atomic Cl adsorbed on Al-terminated θ-CuAl2(001) precovered with 6.8 CH3 per nm², surface cell area 1.46 nm² by rev-vdW-DF2 (remark: the surface itself rearranges) => shortest interfacial Cl–Al bond, adsorbate Cl to surface Al 2.19 Å
defect-pyrochlore BaSnO3, stress-free by r2SCAN+rVV10 (remark: not checked against measurements; the defect-pyrochlore cell's phonons weren't tested) => relative phase energy E − E(perovskite) 1475.0 meV per formula unit
hydroxylated α-cristobalite SiO2(101) (single silanols, 4.9 OH/nm²), reaction O-H* + GeCl4 → O-GeCl3* + HCl (first ligand exchange), 1.63 nm² supercell by HSE06-D3(BJ)//r2SCAN+rVV10 with a ωB97M-V cluster correction (remark: r2SCAN+rVV10 missed its lab check on barriers; a higher saddle may lie on the way) => transition-state energy above the adsorbed reactants 0.84 eV, saddle-point energy relative to the reactant asymptote 0.34 eV, backward activation energy from the adsorbed product complex 0.90 eV, maximum rise in energy from any state to a later one on the full reaction and desorption profile 0.84 eV
oxygen interstitial (O_i) in amorphous In-Ga oxide with In:Ga = 1:5, site optimized at q = 0 to a peroxide unit, with Ga neighbors 1.91 and 2.04 Å from one O and 2.08 and 2.21 Å from the other by DFT-r2SCAN (remark: a learned potential made the glass; not checked against measurements, and a related check on crystals missed; the RPA puts such levels lower in energy; one site in one model; includes a lasting rearrangement of the glass) => (2-/0) defect level below the bottom of the conduction band 0.99 eV
gaseous ZnHCl⁺, doublet, cation of: chlorohydridozinc by ωB97X-D3(BJ) => Hirshfeld charge on Zn 0.67 e, Hirshfeld charge on H -0.03 e, Hirshfeld charge on Cl 0.37 e, Hirshfeld Nα − Nβ for the Zn atom 0.03, Hirshfeld Nα − Nβ for the H atom 0.00, Hirshfeld Nα − Nβ for the Cl atom 0.98
clean TiN(100), (1-ethyl-1,4-cyclohexadiene)(ethylbenzene)ruthenium adsorbed on a full inhibitor layer of acetic acid (bound by AcOH → C2H3O2* + ½ H2; 5.6 per nm²), in-plane cell area 1.78 nm², pressure of the gas 10 Pa by transition-state theory on optB88-vdW//r2SCAN+rVV10 (remark: not checked against measurements; its electronic state is in doubt; with estimated vibrations) => log10 of the equilibrium site occupancy (fraction of sites) by the intact molecule at 250 °C, neglecting reactions -8.8
an adlayer of OH on Mo/N-terminated β-Mo2N(001), 1.08 nm² cell by rev-vdW-DF2 (remark: not checked against measurements) => mean reaction energy per adsorbate for forming the adlayer from H2O(g) and H2(g), at 12.0 nm⁻² -1.02 eV, mean reaction energy per adsorbate for forming the adlayer from H2O(g) and H2(g), at 13.0 nm⁻² -0.90 eV, mean reaction energy per adsorbate for forming the adlayer from H2O(g) and H2(g), at 14.8 nm⁻² -0.67 eV, mean reaction energy per adsorbate for forming the adlayer from H2O(g) and H2(g), at 16.7 nm⁻² -0.45 eV
hydroxylated monoclinic HfO2(-111), with 2.3 terminal OH and 2.3 bridging OH per nm², reaction O-Hf(OMe)3* + H2O → O-Hf(OH)(OMe)2* + MeOH (co-reactant's ligand exchange; following O-H* + Hf(OMe)4 → O-Hf(OMe)3* + MeOH; the grafted Hf is bonded to two O of the surface), 1.31 nm² cell by HSE06-D3(BJ)//r2SCAN+rVV10 (remark: r2SCAN+rVV10 missed its lab check on barriers; the barrier may be largely the molecule's release from another site) => transition-state energy relative to the adsorbed state 1.10 eV, ΔETS with reactants at infinite separation as reference -0.15 eV, backward barrier from the adsorbed products 0.31 eV, maximum uphill energy along the full pathway through desorption, from any state to any later one 1.39 eV
sinoite (disilicon dinitride oxide), antimony incorporated on the silicon sublattice, charge 0, spin 1/2, about C1 symmetry, nucleus: N with 2 Si at 1.69 Å and 1 Sb at 2.02 Å, 2.02 Å from the atom with the most spin by DD-PBE0 on HSE06 geometries => a_iso(¹⁴N) 54.1 MHz, b(¹⁴N) in A∥ = a + 2b 11.8 MHz, CQ(¹⁴N) -2.35 MHz, Voronoi spin population of the atom 0.222 electrons
tetragonal (P42/nmc) ZrO2 with Sc on 6.25% of the cation sites, compensating vacancies on 1.56% of the O sites and uncompensated vacancies on 1.56% of the O sites, stress-free, one quasi-random Zr30Sc2O62 cell by r2SCAN+rVV10 => V/N_cation 33.33 Å^3
p(2×2) asymmetric-dimer reconstruction of clean Si(100), surface Si atom (bonded to 2 Si, and to O of the adsorbate; 0.5 Å below the adsorbate-free surface's top heavy atom) beside reacted N2O (split into N2 (with no bond to the surface) and O (on Si)), adsorption density 0.85 nm⁻² by r2SCAN ΔSCF on r2SCAN+rVV10 geometries (remark: other products may be lower) => Si 2p3/2 core-level shift excluding final-state screening, relative to the same line of the substrate 1.05 eV
elementary step CH3O* + * → HCHO* + H* on Mo(110) by RPBE//rev-vdW-DF2 => activation barrier relative to the adsorbed reactant 0.97 eV
RhF5 on Si-terminated RhSi(011) (MnP prototype, axes b < a < c) by rev-vdW-DF2 => shortest bond from adsorbate Rh to surface Rh 2.70 Å, shortest interfacial Rh–Si bond, adsorbate Rh to surface Si 2.81 Å, shortest interfacial F–Si bond, adsorbate F to surface Si 1.69 Å, shortest interfacial F–Rh bond, adsorbate F to surface Rh 2.33 Å, r_max(Rh–F), adsorbate-internal bonds 2.20 Å
(010) surface of α-MoO3 with 10.8 HF per nm² adsorbed on the clean surface, 1.29 nm² surface cell by HSE06//r2SCAN+rVV10 (remark: a rebuilt layer, which a real surface needn't reach; the slab may be too thin) => vacuum-referenced VBM of the slab's upper half -9.51 eV, local LUMO energy in the slab's upper half (vacuum level as zero) -6.09 eV
Br⁻ formation from gaseous ZnHBr by electron-induced ion-pair dissociation, leaving ZnH⁺ by CCSD(T)//ωB97X-D3(BJ) (remark: not checked against measurements) => thermodynamic threshold (T = 0 K) 8.69 eV
amorphous oxide of In and Ga in the atomic ratio 1:1, O atom (bonded to 3 In and 1 Ga; 2.89 Å from the defect) at an O vacancy holding one H (charge +1; as H on metal; the missing O was bonded to 4 In; nearest metals In at 2.2 Å, In at 2.3 Å, In at 2.4 Å, In at 2.5 Å and In at 3.7 Å) by DFT-r2SCAN (remark: not checked against measurements; a learned potential made the glass; without the cell's charged background, about 0.2 eV higher per unit of positive charge; with the core hole its sign may differ) => initial-state chemical shift of the O 1s binding energy from its mean in the defect-free film -0.12 eV, initial-state ΔBE(O 1s) vs. the same atom without the defect 0.04 eV
substitutional silicon on an ruthenium site in a-Ru70Ta30, averaged over sites by PBEsol on r2SCAN geometries (remark: not checked against measurements; a learned potential made the glass; sites were chosen for an easy hop of the host's atom) => solute–vacancy binding energy for an adjacent Ru vacancy (positive = attraction) 0.14 eV, hopping barrier to a neighbouring vacant Ru site 0.33 eV
C54 TiSi2 (113) twin boundary with Cl substituting for Si, 1.4 nm⁻² solute, setting a < b < c by DFT-PBEsol (remark: not checked against measurements) => segregation energy relative to the equivalent site in bulk TiSi2 (negative if bound), most stable site -0.75 eV
N on Te's site in free-standing monolayer 2H-MoTe2 by dielectric-dependent range-separated hybrid r2SCAN (remark: such values missed their lab check) => (0/+) defect level above the top of the valence band 0.18 eV, (0/+) defect level below the bottom of the conduction band 1.72 eV, ε(+1/0) vs. vacuum -5.22 eV, (-/0) defect level above the top of the valence band 0.94 eV, (-/0) defect level below the bottom of the conduction band 0.96 eV, ε(0/-1) vs. vacuum -4.46 eV
a-InGaZnO4, In atom (bonded to 6 O; 2.80 Å from the defect) at interstitial H (charge -1; as a hydroxyl; nearest metals Ga at 2.7 Å, In at 2.8 Å, In at 2.8 Å, Zn at 2.9 Å and In at 2.9 Å) by DFT-r2SCAN (remark: not checked against measurements; a learned potential made the glass; it may ionize in a larger cell; metals trap two of the electrons, and in HSE06 such forms are almost never as stable as charge +1; without the cell's charged background, about 0.2 eV higher per unit of positive charge; with the core hole its sign may differ) => initial-state chemical shift of the In 1s binding energy from its mean in the defect-free film -0.13 eV, initial-state ΔBE(In 1s) vs. the same atom without the defect 0.10 eV
amorphous InGaZnO_x (In/Ga/Zn molar ratio 1/3/6), O atom (of a hydroxyl; neighbours Zn at 1.97 Å (which has 4 O), In at 2.15 Å (5 O); H at 0.970 Å; 0.97 Å from the defect) at interstitial H (charge +1; as a hydroxyl; nearest metals Zn at 2.5 Å, In at 2.5 Å, Zn at 2.8 Å, In at 2.8 Å and Zn at 2.8 Å) by DFT-r2SCAN (remark: not checked against measurements; a learned potential made the glass; without the cell's charged background, about 0.2 eV higher per unit of positive charge; with the core hole its sign may differ) => initial-state chemical shift of the O 1s binding energy from its mean in the defect-free film 0.14 eV, initial-state ΔBE(O 1s) vs. the same atom without the defect 0.83 eV
Σ29 (520)[001] symmetric tilt grain boundary in diamond-cubic C by DFT-HSE06 (remark: from thin grains and few k-points, so it can be tenths of an eV off) => calculated electronic band gap 5.05 eV, position of the highest occupied level relative to the bulk valence band edge -0.31 eV, lowest empty level relative to the bulk CBM -0.62 eV
clean AlN(10-10), O atom (in ClMoO2; bonded to Mo, and to Al of the surface) of the adsorbed product of the step MoO2Cl2 → MoO2Cl* + Cl*, adsorption density 1.08 nm⁻² by PBEsol ΔSCF on r2SCAN+rVV10 geometries (remark: its lab check passed, but had no case like this; the product may have lower forms) => O 1s core-level binding energy (CLBE, from the surface's pre-adsorption vacuum level, aligned to one measured peak) 535.79 eV
gas-phase dissociative electron attachment e⁻ + BH(OiPr) → BH + OiPr⁻ by PBE0-D3(BJ)//ωB97X-D3(BJ) (remark: not checked against measurements) => thermodynamic threshold (T = 0 K) 3.73 eV